Simulation summary

1. LaTaO4 in P-4m2: WC calculated lowest direct band-gap energy E_dir 2.491 eV
2. Cs2Fe3CoF10 in P-1: DFT (r2SCAN) magnetization M 0.1 Bohr magnetons per atom
3. Ga5AlP5As in Cm: DFT (r2SCAN) directional harmonic mean hole mass ⟨1/m_h*⟩⁻¹ 0.254 mₑ
4. Al2SeS, sheet, +6% biaxial strain in its plane: PET-MAD-S 1.6 (machine-learned potential) elastic strain energy 64.81 meV/atom, average in-plane stress σ_2D (+ tensile, − compressive) 5.169 N/m
5. Nb3ReS4Se4 in P3m1, ε_biax = +2% in the (0001) plane: DFT (LDA) calculated band-gap energy 0.0 eV
6. In2HfTiSi2 in P-3m1: DFT (LDA) D(E) averaged from about 0.2 eV below to about 0.2 eV above E_F 0.814 states/eV per atom
7. β-LiGaO2: DFT (LDA) energy per atom referenced to the R-3m structure -13.45 meV/atom
8. Bi2InSbS6, freestanding sheet: DFT-PBEsol (remark: doubtful) E_vac − E_VBM 5.8 eV
9. LaYO3 in P3m1, +2% uniaxial strain along [0001]: DFT-PBEsol lattice parameter a 3.761 angstrom, lattice parameter c 18.05 angstrom, calculated density 6.213 g/cm3, average nearest-neighbor distance 2.334 angstrom, minimum first-shell distance around Y 2.234 angstrom, maximum first-shell bond length around yttrium 2.562 angstrom
10. ZnAg3 in Cmmm: DFT-PBE min. optical phonon freq. at Γ (imag. as negative) 37.67 1/cm
11. ordered SnS0.4Te0.6 in I4/mmm: DFT-PBEsol formation energy from the elements -0.3 eV/atom
12. ScIn2GaO6 in R3: DFT-PBE calculated band-gap energy 2.2 eV